Computed values

* Co substituting for Al at the Σ11 (113)[1-10] symmetric tilt grain boundary in L12 Al3Sc, 1.81 solute atoms per nm²: DFT-LDA (remark: the solute's site lies off the boundary plane; the functionals differ on the solute's moment) Co impurity moment 0.00 μB
* cobalt replacing aluminum at a Σ5 (210)[001] symmetrical tilt boundary in CsCl-structured NiAl, 5.45 solute atoms per nm²: GGA-PBEsol Co impurity moment 1.34 μB
* Co at the Σ7 (321)[-111] symmetric tilt grain boundary in fcc Ir, substituting for Ir, 3.62 solute atoms per nm²: DFT-LDA Co impurity moment 1.05 μB
* Co_Si substitutional defect at the Σ9 (221)/[1-10] symmetric tilt GB in fluorite CoSi2, 0.79 solute atoms per nm²: r2SCAN meta-GGA (remark: a lower, rearranged form isn't counted; the functionals differ on the solute's moment) Co impurity moment 1.03 μB